| Formula | System | Method | Shortest bond from adsorbate H to surface Ni [Å] |
|---|---|---|---|
| atomic H adsorbed on Ni-terminated δ-Ni2Si(100) (axes b < a < c) precovered with 6.7 I per nm² | 1.05 nm² cell | rev-vdW-DF2 | 1.58 |